formula & symmetry & functional & remark & formation energy per atom [eV atom⁻¹] \\
\hline
Mg$_2$ZnSSe$_2$ & P3m1 & PET-MAD-S 1.6 (machine-learned potential) & - & -1.30 \\
Ca$_2$Zn$_3$Al & Cm & r2SCAN & - & -0.33 \\
Mo2WSi6 & C222 & rev-vdW-DF2 & doubtful: it includes the strain energy of another functional's geometry & -0.31 \\
AuAg$_2$In & Pmmm & OFR2 & - & -0.11 \\